With r²SCAN+rVV10, we obtain for Li2Cu2HfTe4 (C2/m) a DOS(EF) (with SOC) of 0.11 per eV per atom. With DFT-r2SCAN, we obtain for Ta₄GeB₃ (P6₃/mmc) a DOS(EF) (with SOC) of 0.31 per eV per atom. With DFT-r2SCAN, we obtain for La₂Pt₂GeAs (P6̄m2) a DOS(EF) (with SOC) of 0.49 per eV per atom. Calculations on Au₄Ga (Cmmm) with DFT-r2SCAN yield a DOS(EF) (with SOC) of 0.32 per eV per atom. Calculations on ordered Hf₀.₂₅Zr₀.₇₅Nb₂ (R3m) with DFT-r2SCAN yield a DOS(EF) (with SOC) of 1.80 per eV per atom and a cohesive energy with SOC of 6.08 eV/atom. With DFT-r2SCAN, we obtain for LaPdPtIn (P6₃mc) a DOS(EF) (with SOC) of 0.49 per eV per atom. With DFT-r2SCAN, we obtain for Hf₅Ge₃N (P6₃/mcm) a DOS(EF) (with SOC) of 0.33 per eV per atom. Calculations on WMoCo (Fddd) with DFT-r2SCAN yield a DOS(EF) (with SOC) of 0.69 per eV per atom. With DFT-r2SCAN, we obtain for YHf3Rh4 (R-3m) a DOS(EF) (with SOC) of 0.45 per eV per atom and a cohesive energy with SOC of 6.30 eV/atom. With DFT-r2SCAN, we obtain for CaIr₂Ge₂ (P4/nmm) a DOS(EF) (with SOC) of 0.40 per eV per atom. With DFT-r2SCAN, we obtain for Zr₆Sb₂As (Amm2) a DOS(EF) (with SOC) of 0.92 per eV per atom. With DFT-r2SCAN, we obtain for ZrTaNb (Imma) a DOS(EF) (with SOC) of 1.70 per eV per atom and a cohesive energy with SOC of 6.42 eV/atom. With r²SCAN+rVV10, we obtain for LaScTe₂ (R3̄m) a DOS(EF) (with SOC) of 0.67 per eV per atom. Calculations on Sc₈Ni₂Au (C2/m) with DFT-r2SCAN yield a DOS(EF) (with SOC) of 0.77 per eV per atom. Calculations on V2FeNiIr2Al2 (P-4m2) with DFT-r2SCAN yield a DOS(EF) (with SOC) of 0.70 per eV per atom and a cohesive energy with SOC of 5.38 eV/atom. With DFT-r2SCAN, we obtain for ZrTi2Sb3 (Pmc21) a DOS(EF) (with SOC) of 0.39 per eV per atom.